When an O atom (bonded to 1 In, 2 Ga and 1 Zn; 2.82 Å from the defect) at an O vacancy (charge +2; the missing O was bonded to 2 In, 1 Ga and 1 Zn; nearest metals In at 2.3 Å, Zn at 2.4 Å, In at 2.4 Å, Ga at 2.7 Å and Zn at 3.2 Å) in amorphous InGaZnO4 generated with a cooling rate of 3 K/ps is calculated with HSE06 on r²SCAN geometries (remark: such values missed their lab check; a learned potential made the glass), the ¹⁷O quadrupolar coupling constant C_Q is -3.65 MHz.